First-principles data

Na₄BrF₃ [Pm-3m]
functional: vdW-DF-cx
remark: doubtful: the cell and its end members may not have kept one structure
mixing energy relative to NaF and NaBr in the Fm-3m structure: 202.1 meV atom⁻¹

HfTi [C2/m]
functional: DFT (r2SCAN)
calculated band gap: 0.0 eV